Simulation summary

At the DFT-LDA level, lanthanum and fluorine co-doped monoclinic Hf0.5Zr0.5O2 (P21/c) with cation-site and anion-site dopant fractions of 3.12% and 1.56% respectively (σ = 0, single SQS configuration, Zr16Hf15LaO63F) (remark: not checked against measurements) shows an intermediate pseudocubic lattice parameter of 5.177 Å.